PET-OMat-S (machine-learned potential) run on CuGaTe2 (space group R-3m), (11-20) surface, 6.0 Å film finished: surface energy = 0.33 J/m²
PBE run on RhCuAl4(100) (space group I422), 5.9 Å thick layer (remark: doubtful: it includes the strain energy of another functional's geometry) finished: surface energy = 1.52 J/m²
PBE run on Ag3Al4(11-20) (space group R3m), 7.3 Å thick layer (remark: doubtful: it includes the strain energy of another functional's geometry) finished: surface energy = 0.95 J/m²
revPBE run on KLuF4 (space group R-3m), (11-20) surface, 7.8 Å film (remark: doubtful: it includes the strain energy of another functional's geometry) finished: surface energy = 0.15 J/m²